{"formula": "Fe5Ir3(221) slab", "sg": "Cmmm", "xc": "r2SCAN", "r²SCAN ΔE_ads(O) [eV]": -0.84, "energy of adsorption of CO (r²SCAN meta-GGA) [eV]": -2.39, "r2SCAN adsorption energy of O relative to that of CO [eV]": 1.548}